We ran r²SCAN on a L10 NiCu(101) slab and found that its surface energy is 1.8 J/m2.
We ran r²SCAN on HfTi2N2 (Immm) and found that its shear modulus is 142 GPa and its Young's modulus is 348 GPa.
We ran r²SCAN on a Mn6AlSi(31-2) slab (C2/m) and found that its work function is 4.4 eV.
We ran HSE on Li2Ga7 (Cm) and found that its calculated band gap is 0.3 eV.